First-principles data

formula, case, functional, remark, result
amorphous HfO2 on amorphous InGaZn4O7, mean line of the regular O atoms inside the amorphous HfO2 in a stack, PBEsol ΔSCF on HSE06 geometries, one small model of the interface; includes this model's interface dipole, "EB(O 1s) with respect to the VBM of a-InGaZn4O7, calibrated with a single experimental peak 528.55 eV"
hydroxylated (101) surface of α-cristobalite SiO2 with 4.9 single silanol groups nm⁻², "etch step (*O)2Si(OH)2 + H3PO4(g) → (*O)Si(OH)2(OPO(OH)2) + *OH (H3PO4 breaking the Si-O back bond; once the site has reacted with 1 H2O), 1.63 nm² cell", RPBE//r2SCAN+rVV10, r2SCAN+rVV10 missed its lab check on barriers; a higher saddle may lie on the way; the saddle may be that of another motion, activation energy from the adsorbed state 1.50 eV; energy of the TS referenced to the separated reactants 0.79 eV; reverse barrier 0.69 eV
"the aqueous conversion of [Ta(C5H7O2)(OH)4] (octahedral, singlet, ligand bound by 2 carbonyl O) to [Ta(C5H7O2)(OH)4(H2O)] (pentagonal bipyramidal, singlet, ligand bound by 2 carbonyl O)", "balanced by liquid water; ligand, in any protonation state: acetylacetonate", r2SCAN-D4/SMD//B3LYP-D4 with no outer waters, not checked against measurements, standard Gibbs energy change at 25 °C 33.2 kJ/mol
a-InGaZnO (In:Ga:Zn = 1:3:2), "O atom (bonded to 2 Ga and 2 Zn; to 2 Ga and 1 Zn without the defect; 3.13 Å from the defect) at an O vacancy holding one H (charge -1; as H on metal; the missing O was bonded to 1 In, 1 Ga and 1 Zn; nearest metals Zn at 1.8 Å, In at 2.3 Å, Ga at 2.8 Å, Zn at 3.2 Å and Ga at 3.5 Å)", r2SCAN meta-GGA, "not checked against measurements; a learned potential made the glass; metals trap two of the electrons, and in HSE06 such forms are almost never as stable as charge +1; includes a lasting rearrangement of the glass; without the cell's charged background, about 0.2 eV higher per unit of positive charge; with the core hole its sign may differ", initial-state O 1s core-level shift (CLS) from the mean O binding energy in the defect-free film 0.93 eV; initial-state ΔBE(O 1s) vs. the same atom without the defect 0.57 eV
clean (100)-oriented TiN surface, "surface Ti atom (bonded to 5 N, and to C of the adsorbate; 0.1 Å above the adsorbate-free surface's top heavy atom) beside intact adsorbed W(CO)6, coverage 0.86 per nm²", r2SCAN+rVV10, -, min. Ti-N bond distance 2.15 angstrom; longest Ti–N bond length 2.21 angstrom; Ti–C bond length to the adsorbate 2.13 angstrom
reaction of Al(CH3CH(CH2)CH3)2* with Ta(CH3)3Cl2* to form Al(CH3CH(CH2)CH3)2Cl* and Ta(CH3)3Cl* on Al-terminated Al3Ta(110), -, rev-vdW-DF2, "this method missed its lab check; an adsorbed state has a lower form, perhaps behind a barrier; a lower minimum lies just before the saddle; further bonds break past the saddle; the top lies below the separated reactants or products", energy barrier measured from the isolated adsorbed reactants -0.70 eV
amorphous Ga-Zn-O with Ga:Zn = 1:2, "Ga atom (bonded to 4 O; 2.87 Å from the defect) at interstitial H (charge -1; as H on metal; nearest metals Ga at 1.6 Å, Zn at 1.8 Å, Zn at 2.8 Å, Ga at 2.9 Å and Ga at 2.9 Å)", r2SCAN meta-GGA, such values missed their lab check; a learned potential made the glass; usually not the lowest form at this charge, C_Q(⁷¹Ga) 19.6 MHz; EFG asymmetry parameter η 0.56
"thermal ALD of IrSi on Si-terminated IrSi(011) (axes b < a < c) from IrCp(CO)2, then SiHCl3, then H2", "doses: 10 Pa for 2 s then 100 Pa for 10 s then 100 Pa for 10 s, with 5 s purges", a mean-field microkinetic model on r2SCAN+rVV10//rev-vdW-DF2 (worse than guessing on published processes), "this model missed its lab check; growth from the precursor alone may be false; the precursor already loosens a ligand as it lands; the model has no sink for the precursor's carbon, so any that stays limits growth; some by-products' volatility is assumed", onset temperature of the ALD window in a scan from 50 to 400 °C 375 °C
free-standing (112) slab of tetragonal (P42/nmc) HfO2 with 8 cation layers, "indexed on a 3.6 × 3.6 × 5.2 Å cell, with 3 × (O added as a peroxide) on each face per 36 Å² cell", r2SCAN+rVV10, the same calculation in HSE06 missed its lab check; it may have no barrier to the lower form; only metastable; the k-mesh can miss a band edge, mean bulk-based ionization potential (IP) of the top and bottom surfaces 8.70 eV
C substituted for one Ta atom 3.3 Å beneath the N-terminated (10-11) surface of ε-TaN, C relaxes off the site, RPBE on rescaled rev-vdW-DF2 geometries, the same calculation in rev-vdW-DF2 missed its lab check on pure metals, "E_sub (C from CH4(g) − 2 H2(g), Ta to Ta(s)) 6.56 eV"
amorphous In-Ga-Zn oxide (In:Ga:Zn = 4:1:1), "O atom (bonded to 3 In and 1 Ga; 3.60 Å from the defect) at an O vacancy (charge +2; the missing O was bonded to 4 In; nearest metals In at 2.3 Å, In at 2.3 Å, In at 2.5 Å, In at 2.6 Å and Ga at 3.7 Å)", r2SCAN meta-GGA, "not checked against measurements; a learned potential made the glass; without the cell's charged background, about 0.2 eV higher per unit of positive charge; with the core hole its sign may differ", initial-state O 1s core-level shift (CLS) from the mean O binding energy in the defect-free film 0.08 eV; initial-state ΔBE(O 1s) vs. the same atom without the defect 0.19 eV
"AlN(0001), with three F for every four top Al atoms", "surface Al atom (bonded to 3 N and F; 1.8 Å below the adsorbate-free surface's top heavy atom; Al-N 1.86 to 1.92 Å, Al-F 1.92 Å; one of 2 alike) beside reacted HCl (split into Cl (on Al) and H (on F)), coverage 1.00 per nm²", r2SCAN ΔSCF on r2SCAN+rVV10 geometries, "its lab check passed, but had no case like this; the slab has an unscreened polarization field; the slab's own field lowers the top's lines by roughly 0.55 eV against the substrate's; other products may be lower", Al 2p3/2 core-level shift with respect to the substrate line 0.91 eV; initial-state contribution to the Al 2p3/2 core-level shift relative to the substrate peak 0.62 eV